Computed values

* thiospinel CuV₂S₄, at 6 GPa: DFT (LDA) DOS near E_F (about ±0.4 eV) 0.742 states/eV per atom, largest local spin magnetic moment μ_spin 0.000 μ_B
* Mo₃HfS₈ (P6̄m2, no. 187): rev-vdW-DF2 DOS near E_F (about ±0.4 eV) 0.115 states/eV per atom
* La₂MgIn₉ (P3̄m1, no. 164), biaxial ε_∥ = -1.5%, (0001) plane: r2SCAN+rVV10 DOS near E_F (about ±0.4 eV) 0.436 states/eV per atom
* BiSbSe₂ (P3m1, no. 156), at the lattice parameters of BiSbTe₂: PBE+D3 DOS near E_F (about ±0.4 eV) 0.155 states/eV per atom